Within r2SCAN, a manganese substitutional on cerium in ceria (CeO2) is found to have a local moment on the Mn atom (charge -1, in its PAW sphere) of 3.62 μB.